Simulation summary

Formula  Space group  System  Theory  Remark  Result
HfZrO4  Pc  Cu on Hf's site, polar orthorhombic phase, Hf and Zr in alternate (001) planes, charge -1, spin 1, about C1 symmetry, nucleus: O with 1 Cu at 2.09 Å, 1 Hf at 2.13 Å and 2 Zr at 2.13 to 2.25 Å, 2.09 Å from the atom with the most spin  hybrid DFT (HSE06)  -  N_p↑ − N_p↓ in the atom's PAW sphere 0.121 electrons
Si₄₄N₆₂H₂₆ model of a-SiN:H with 20% hydrogen content  -  one HF molecule, one amorphous cell, at its Si8N8 ring bottleneck, nearest atom 1.42 Å from the center in the gas-free matrix, minimum penetrant–matrix distance H–N 1.31 Å  r2SCAN on r2SCAN+rVV10 geometries  not checked against measurements; the glass is a bond-switching model; for the intact gas, which may also react with the glass; one of the path's saddles is unconfirmed, so the barrier may be too low  permeation energy barrier ΔE_perm (top of the easiest pathway through the glass, with the free gas as zero) 0.35 eV; diffusion activation energy E_D (maximum along the most favourable pathway through the glass, measured from the most stable site) 0.97 eV
monoclinic (P21/c) Hf0.5Zr0.5O2 with Sc on 12.5% of the cation sites and compensating vacancies on 3.12% of the O sites  -  clamped to the polar phase's (001) plane at +2% biaxial strain, in its own lowest orientation, one quasi-random Hf14Zr14Sc4O62 cell  DFT (r2SCAN)  not checked against measurements  pseudocubic short-axis length 5.155 Å; intermediate axis length of the pseudocubic unit cell 5.157 Å; length of the longest pseudocubic cell edge 5.339 Å
gas-phase reaction Mo(MeCp)(CO)2(NO) + Si(OH)(NH2)3 → Mo(OSi(NH2)3)(CO)2(NO) + MeCpH  -  second reactant: a molecular model of a silanol on nitride; surface modeled: silicon nitride; MeCpH: 1-methylcyclopentadiene  PW6B95-D3(BJ)//ωB97X-D3(BJ)  not checked against measurements; the saddle lies below the separated products; another of the model's groups binds in the highest saddle, which may lie too low; part of the path wasn't followed, so the barrier may be higher  enthalpy of the singlet transition state relative to the separated reactants at 298 K 64.0 kJ mol⁻¹
monoclinic zirconia  -  Nb at the Zr position neighboring C at the O position, charge -1, at a 4-fold site of O, C1 symmetry, local vibrational mode: the only one, mainly a stretch of Nb-C  DFT (r2SCAN)  its lab check passed, but had no case like this  harmonic frequency 888 cm-1; harmonic frequency with ¹³C substituted for ¹²C at the defect C atom 860 cm-1
reaction Al(N(CH3)2)2(EtCp)* → Al(N(CH3)2)2* + (EtCp)* on Al/Ir-terminated IrAl(110)  -  -  r2SCAN+rVV10//rev-vdW-DF2  this method puts whole depositions too far uphill  reaction energy with each species adsorbed separately -0.39 eV
hexagonal tungsten carbide  P6̄m2, hexagonal  freestanding 1.17-nm-thick (112̄0)-oriented thin film, 8-atomic-layer-thick film  RPBE on rescaled r2SCAN geometries  functionals differ widely on its moments  max. site magnetic moment 0.12 μ_B; minimum atomic magnetic moment m_min (negative when opposite to the largest moment) -0.01 μ_B; signed sum of atomic magnetic moments in the 16-atom cell 0.20 μ_B
corundum (alumina)  -  interstitial O, spin state with total moment 2 μB for defect charge +2 and 1 μB for defect charge +1  DD-r2SCAN  the same atoms are lower as another defect; the spin is unsure; such values missed their lab check  emission bandwidth at 0 K for electron capture by a center of charge +2 0.73 eV
gaseous Al2Br6  -  from the crystal with space group P21/c, 2 formula units per primitive cell  rev-vdW-DF2  -  total dipole moment 0.00 D; lowest harmonic frequency 5 cm-1; mean distance between bonded aluminum and bromine atoms 2.348 Å
Σ51 [11̄0] symmetrical tilt boundary on the (117) plane in f.c.c. aluminum  -  -  DFT (r2SCAN)  not checked against measurements  Griffith work of fracture to the crystal's plain, relaxed surfaces 1.63 J m⁻²; bulk W_sep on the GB planes 2.24 J m⁻²
protonolysis reaction NiCl₂(g) + CH₃OH(g) → Ni(CH₃O)Cl(g) + HCl(g)  -  -  PBE0-D3(BJ)//ωB97X-D3(BJ)  the same calculation in ωB97M-V missed its lab check on transition metals' reaction enthalpies  heat of reaction ΔH at 298 K 53.9 kJ mol⁻¹
Si(110) covered with hydrogen except at the reacting site  -  band of the Si-H stretch of SiH bonded to Ge and two Si (one mode per cell) at the reacting site before the step SiH4(g) → SiH3* + H* (at two bonded surface atoms (bare Ge and bare Ge)), cell area 1.3 nm²  DFT (PBEsol)  -  average bond length for the stretching mode 1.513 Å
cubic nickel disilicide  Fm3̄m, cubic  Co at the Si position  DFT (r2SCAN)  not checked against measurements; the real crystal may never be dilute in its defects; its electronic state is unsure  E_f − E_f,min for Co sites, Ni-rich limit bounded by zero native defect formation energy 1.40 eV; E_f − E_f,min for Co sites, Si-rich limit bounded by zero native defect formation energy 3.64 eV; formation energy relative to the most stable Co site, at the midpoint of the chemical potential range 2.52 eV
hydroxyl-covered β-Ga₂O₃(010) slab with 5.8 terminal and 5.8 bridging OH per nm² of surface  -  Hf atom (in C6H18HfN3; bonded to 3 N, and to 4 O of the surface) of the adsorbed product of the step O-H* + Hf(NMe2)4 → O-Hf(NMe2)3* + HNMe2, surface concentration Γ = 0.73 nm⁻²  PBEsol ΔSCF on r2SCAN+rVV10 geometries  its lab check passed, but had no case like this; its calibration, in a metal, may not carry over; the product may have lower forms; less sure for a transition metal in a compound  Hf 4f7/2 XPS peak position on a binding-energy scale zeroed at the adsorbate-free surface's vacuum level and calibrated with one measured line 20.10 eV
free pair of neutral titanium and nickel atoms  -  most stable electronic state found within the spin-unrestricted approach  scalar-relativistic LDA  unlike r2SCAN's  number of unpaired electrons (n_α − n_β) at r = 0.2 Å 2
S substituting for Co at the Σ5 (310)[001] symmetric tilt grain boundary in fluorite CoSi2  -  1.12 solute atoms per nm²  DFT (r2SCAN)  not checked against measurements; a lower structure may exist; a lower, rearranged form isn't counted  energy of segregation from the same kind of site in bulk CoSi₂ to the most stable site (negative if bound) -0.48 eV
W(NtBu)2(NMe2)2 adsorbed on α-cristobalite SiO2(101) with 2.4 OSiMe3 and 2.4 OH per nm²  -  intact molecule, surface coverage 0.61 nm^-2  r2SCAN+rVV10  one of several forms of this termination  surface deformation energy 0.16 eV; E_def(adsorbate) 0.06 eV; E_int between the deformed adsorbate and surface -1.04 eV; nonlocal dispersion contribution to the adsorption energy -0.79 eV
pseudomorphic cobalt on titanium (0001)  -  -  r2SCAN+rVV10  -  film strain from lattice mismatch, own HCP (0001) reference (+ = tensile, − = compressive) 18.8 %
bare SnO₂ rutile (110)  -  etch step CH3F(g) → CH3 (on 1 O) + F (on 1 Sn) (CH3F breaking its C-F bond), 1.29 nm² surface cell  transition-state theory on HSE06-D3(BJ)//r2SCAN+rVV10  not checked against measurements; sensitive to the slab's thickness  log10 of the elementary-step rate per free surface site in s⁻¹ from the gas at p = 1 Torr and T = 250 °C -6.4; log10 of the elementary-step rate per free surface site in s⁻¹ from the gas at p = 1 Torr and T = 600 °C -2.7; log₁₀[k(25 °C)/s⁻¹] for reaction from the adsorbed complex -15.9; log₁₀[k(250 °C)/s⁻¹] for reaction from the adsorbed complex -4.1; log₁₀[k(600 °C)/s⁻¹] for reaction from the adsorbed complex 2.3
Si₃N₄ in non-crystalline form  -  reaction Si-N + HF → Si-F + H-N of one molecule with one Si-N bond, one scissile bond of 1.63 Å selected for a low-lying transition state, with 4 N around the target Si and 2 Si around the leaving N, whose other bond is at 113° to it  PBE0-D3(BJ) on r2SCAN+rVV10 geometries  a learned potential made the glass  calculated band gap E_g at Γ of the pristine host (no molecule present) 4.89 eV
otherwise H-capped (2×2) GaN(0001) bearing adatoms of nitrogen  -  reaction NH2* + H* → NH3(g) (recombinative desorption) at an adatom and the nearest rest atom (N-H and Ga-NH2), 1.05 nm² surface cell  transition-state theory on rev-vdW-DF2//r2SCAN+rVV10  r2SCAN+rVV10 missed its lab check on barriers; the products lie above the transition state  log10 k (k in s⁻¹) at 700 °C 4.1; log10 k (k in s⁻¹) at 900 °C 5.6; log10 k (k in s⁻¹) at 1100 °C 6.6
W(110) (clean) vs. a-SiO₂ (4.1 OH nm⁻²)  -  initial uptake of HfCl4 after the inhibitor butanoic acid (100 Pa; a full layer wherever it stays), p_precursor = 10 Pa  transition-state theory on optB88-vdW//r2SCAN+rVV10 (no better than guessing on published processes)  r2SCAN+rVV10 missed its lab check on sticking probabilities; first steps on ideal surfaces, not a film's selectivity; one patch of a glass that a learned potential made; the limits are for a further step that takes 1 s or no time; the slab has a lower form; this approach missed its lab check on selectivity; uptake on SiO2 is rough; uptake on W(110) is rough  lower limit of log10 r_uptake(W(110)) − log10 r_uptake(SiO₂) at 150 °C -8.2; lower limit of log10 r_uptake(W(110)) − log10 r_uptake(SiO₂) at 250 °C -10.1; lower limit of log10 r_uptake(W(110)) − log10 r_uptake(SiO₂) at 350 °C -7.5; upper limit of log10(R_W(110)/R_SiO₂) for uptake at 150 °C 0.0; upper limit of log10(R_W(110)/R_SiO₂) for uptake at 250 °C 8.2; upper limit of log10(R_W(110)/R_SiO₂) for uptake at 350 °C 7.6
m-hafnium oxide  -  Zr at the Hf position, charge -1, spin 1/2, about C1 symmetry, nucleus: Zr with 7 O at 2.11 to 2.30 Å, part of the defect and with the most spin  r2SCAN on HSE06 geometries  hardly checked against measurements for such a metal; much of the isotropic part may be the PAW potential's error; the isotropic part is numerically unsure by about 3 MHz; the orbital term is left out, and may be large; the isotropic part lacks core polarization; in a test radical the isotropic part was over 25% off the all-electron value  ⁹¹Zr isotropic hyperfine coupling constant 68.1 MHz
Si-terminated PtSi(011) slab with one Ag atom substituted for Si in its uppermost atomic plane  -  lattice parameters b < a < c  r2SCAN+rVV10 on rescaled rev-vdW-DF2 geometries  the same calculation in rev-vdW-DF2 missed its lab check on pure metals; run without spin, though it may be magnetic  E_sub (Ag replacing Si, solid Ag and Si as references) 0.60 eV; E_seg (vs. equivalent site 5.1 Å deep, negative when this site is preferred) -0.60 eV
NO-covered Al-terminated Al₃Ti(110)  -  surface cell area 1.4 nm²  rev-vdW-DF2  not checked against measurements  adsorption energy per adsorbate averaged over the adlayer, 0.7 per square nanometre, negative if bound -3.08 eV
polar Pca2₁ Hf₀.₅Zr₀.₅O₂ containing Sc on 6.25% of cation sites together with compensating O-site vacancies on 1.56% of O sites  -  (111) film, -3% biaxial strain, one Hf₁₅Zr₁₅Sc₂O₆₃ SQS  DFT (PBEsol)  not checked against measurements  tr(ε^S)/3 (static, relative) 23.1; film k value (static, out-of-plane, fixed strain) 24.2; average high-frequency dielectric constant ε_∞ 5.30; static dielectric constant along the long a axis at fixed strain 19.7; b-axis static k value at fixed strain 23.8; static dielectric constant along the polar c axis at fixed strain 25.7
gas-phase reaction MoOF4 + cyclo[OSiH2OSiH2OSiH2] → MoO(OSiH2OSiH2OSiH2F)F3  -  second reactant: a molecular model of a siloxane ring of three Si; surface modeled: silica  transition-state theory with Eckart tunneling on ωB97M-V//ωB97X-D3(BJ) (ωB97X-V for some structures)  not checked against measurements  log10(k_∞/cm³ molecule⁻¹ s⁻¹) at 100 °C -17.8; log10(k_∞/cm³ molecule⁻¹ s⁻¹) at 200 °C -17.1; log10(k_∞/cm³ molecule⁻¹ s⁻¹) at 300 °C -16.6; log10(k_∞/cm³ molecule⁻¹ s⁻¹) at 400 °C -16.2
clean Ru(0001)  -  reaction Hf(NMe2)4 → C8H23HfN4* + H* (by C-H scission; Hf(NMe2)4 = tetrakis(dimethylamido)hafnium) at a full inhibitor layer of ethanethiol (bound by EtSH → C2H5S* + ½ H2; 6.3 per nm²), 1.57 nm² supercell  rev-vdW-DF2//r2SCAN+rVV10  not checked against measurements; a product has no bond to the surface, and might desorb  ΔE, separated reactants → adsorbed products 0.84 eV
the gas-phase dissociative ionization e⁻ + Mg(OH)2 → Mg(OH)⁺ + OH + 2 e⁻  -  -  CCSD(T)//ωB97X-D3(BJ)  not checked against measurements  thermochemical reaction threshold ΔE(0 K) 12.13 eV
tetragonal copper dialuminide  I4/mcm, tetragonal  F in an interstitial position, p(F₂) = 1 bar, compound formation neglected  DFT (r2SCAN)  not checked against measurements; beyond the dilute limit, so only a formal value  log₁₀ c_eq (dissolved F atoms per host atom, T = 100 °C) 37.9; log₁₀ c_eq (dissolved F atoms per host atom, T = 400 °C) 19.0; log₁₀ c_eq (dissolved F atoms per host atom, T = 800 °C) 10.3
gaseous WO2F2⁺  -  doublet, cation of: difluorodioxotungsten  ωB97X-D3(BJ)  -  angle subtended at W by two O atoms 98 deg
solid Al2(C2H7N2)2(Me)4 (C2H7N2 has SMILES CN(C)[NH-])  -  hypothetical molecular solid isotypic with the gallium analogue, P1̄, Z(primitive) = 1  rev-vdW-DF2  -  mass per unit volume 1.066 g/cc; frequency of the lowest optical mode at the Γ point 50 cm-1